{"formula": "ordered GeS0.5Te0.25Se0.25", "sg": "Pc, no. 7", "xc": "rev-vdW-DF2", "energy of mixing from Ge2SSe and Ge2STe in the Pmn21 structure [meV/atom]": 7.385, "hole mass (harmonic mean over directions) [m_e]": 0.251}